Al7BN8 in Cm, monoclinic, Au atom occupying a B lattice site, chemically ordered alloy by HSE (remark: a lower state may be missing) -> highest stable charge state 1 e
amorphous InGaZnO4 with 6.9 OH per nm², band of the O-H stretch of OH bonded to Ga and In (one mode per cell) at the reacting site before the step O-H* + O-HfCl3* → (O)2HfCl2* + HCl (earlier: HfCl4 binds at O-H and loses Cl as HCl), 1.2 nm² cell by rev-vdW-DF2 (remark: such values missed their lab check in r2SCAN+rVV10; one small patch, and a learned potential made the glass) -> harmonic vibrational frequency 3644 cm⁻¹
Co(acac)3 adsorbed on Co/Si-terminated CoSi(100) precovered with 3.8 I per nm², 1.56 nm² cell, acac: acetylacetonate by rev-vdW-DF2 (remark: this method missed its lab check on clean surfaces; the search may have missed a lower arrangement of the layer) -> adsorbate binding energy (negative = attractive) -1.34 eV, shift in adsorption energy vs. the clean surface (positive if weaker) 0.83 eV
AlN(10-10) with Al-NH2 and N-H surface groups, one on each top Al and N atom, reaction N-H* + SiCl4 → N-SiCl3* + HCl (first ligand exchange), 0.93 nm² supercell by ωB97M-V//r2SCAN+rVV10 (remark: r2SCAN+rVV10 missed its lab check on barriers; the saddle may be that of another motion) -> E_a from the adsorbed state 0.61 eV, TS energy vs. separated reactants -0.46 eV, barrier for the back reaction out of an intermediate 0.51 eV, max(E_j − E_i) over all states i and later states j of the reaction path, including the desorbed state 0.82 eV
HfZrO4 (hafnium zirconate) in Pc, monoclinic, H interstitial neighboring a F atom occupying an O lattice site, on the O sublattice with 1 Hf and 2 Zr neighbours, average bond length 2.11 Å, total magnetization 0 μB for q = 0 and 1 μB for q = -1 by HISS + one-dimensional multiphonon theory with HSE06 coupling (remark: one charge is never the lowest (negative U); from an extrapolated curve; such values missed their lab check badly, and real capture can be far faster) -> direct multiphonon electron capture cross-section at 300 K, charge state 0 5.4e-15 cm²
Tb-doped tetragonal (P42/nmc) HfO2 with Tb on 18.8% of cation sites and compensating vacancies on 4.69% of O sites, zero pressure, one Hf26Tb6O61 SQS by r²SCAN (remark: not checked against measurements; the tetragonal cell is distorted, and is tetragonal only on average; nearer to cubic than to tetragonal) -> min(a_pc, b_pc, c_pc) 5.136 Å, intermediate pseudocubic lattice constant 5.143 Å, longest pseudocubic axis 5.151 Å
parallel MgBr2-on-ZrSe2 bilayer undergoing a sliding-induced stacking transition from AbC AbC to AbC BcA, anion positions in capital letters, lowest plane first, strained to remove the lattice mismatch by HSE06-D3(BJ) on r2SCAN+rVV10 geometries (remark: not checked against measurements) -> change in the electrostatic potential offset (upper vacuum plateau minus lower) -41.4 mV, half the magnitude of the change in 2D out-of-plane polarization on switching 0.183 pC/m
fluorinated monoclinic HfO2(-111), with 18.3 F per nm², one impact of a neutral 50 eV Xe atom, incident along the normal, aimed at a point 0.1 Å from the highest Hf atom, on a line that passes 0.54 Å from F 1.8 Å above the top and 0.10 Å from Hf at the top, slab at 0 K by r2SCAN molecular dynamics (remark: one trajectory, not a mean) -> total kinetic energy of the atoms remaining at the end of the 550 fs trajectory 9.25 eV, net potential energy gained by the end of the 550 fs simulation 13.71 eV, energy dissipated by the damping representing the surrounding solid by the end of the 550 fs run 26.15 eV